Computed values

crystal & symmetry & case & method & remark & result \\
\hline
calcium metaniobate (CaNb$_{2}$O$_{6}$) & C2/m, No. 12 & - & MACE-MPA-0 (machine-learned potential) & - & softest optical mode frequency at q = 0 (negative if unstable) 123.8 1/cm \\
AgPtSrGe$_{2}$ & I$\bar{4}$m2, No. 119 & - & GGA-PBEsol & - & incompressibility 86 GPa \\
GaAl$_{3}$O$_{4}$ & P1, No. 1 & - & B3LYP & doubtful: it includes the strain energy of another functional's geometry & alloy formation enthalpy from the Imm2 parent compounds GaO and AlO -31.55 meV per atom \\
MnRb$_{2}$F$_{5}$Br & I4mm, No. 107 & - & r²SCAN & - & electron effective mass 1.43 m_e \\
MgTl2SiTe4 & I-42m & +1.5% uniaxial strain along [100] & GGA-PBEsol & - & volume 30.3 Å^3/atom \\
Ga$_{2}$Al$_{2}$GeO$_{8}$ & C2/m, No. 12 & - & GGA-PBEsol & - & volume 10.6 Å^3/atom \\
Ag$_{2}$Au$_{2}$Ca & I4/mmm, No. 139 & - & MS2 & doubtful: it includes the strain energy of another functional's geometry & E$_{form}$ -0.31 eV/atom \\
RuTi$_{2}$Ta & P4/mmm, No. 123 & in the unit cell of ZrTi$_{2}$Ru & r²SCAN & - & 300 K lattice-scattering resistivity in the basal plane 34.63 μΩ·cm; phonon-limited resistivity along the c axis at 300 K 62.62 μΩ·cm; electron-phonon coupling constant λ 0.745; mean free path l$_{e}$ of conduction electrons at 300 K 3.202 nm \\
LiGa3As2Te2 & P-4m2 & - & HISS & - & theoretical E$_{gap}$ 1.77 eV \\
AlRhWNb & P4mm, No. 99 & - & HISS+SOC & - & density of states within about 0.2 eV of the Fermi energy 0.535 states/eV per atom; mean Fermi velocity ⟨v$_{F}$⟩ 3.721 10⁵ m/s \\
Mo$_{3}$TiS$_{6}$Te$_{2}$ & P3m1, No. 156 & ε$_{biax}$ = -1.5% in the (0001) plane & r2SCAN-L & - & density of states within about 0.4 eV of the Fermi energy 0.174 states/eV per atom \\
AlTaZrC & P$\bar{6}$m2, No. 187 & - & PET-MAD-S 1.6 (machine-learned potential) & - & volume 15.7 Å^3/atom \\
CuAgLaSr & F$\bar{4}$3m, No. 216 & - & HSE06 & - & theoretical E$_{gap}$ 0.00 eV \\
CsLiAu2F8 & Imm2 & - & r²SCAN & - & harmonic mean of the directional hole effective masses 2.259 m_e \\
cesium azide (CsN$_{3}$) & P4/mmm, No. 123 & - & DD-RSH-CAM & - & theoretical minimum vertical band gap 7.067 eV \\
BaSr2CaTe4 & P2/m & - & rev-vdW-DF2 & - & E$_{form}$ -1.77 eV/atom \\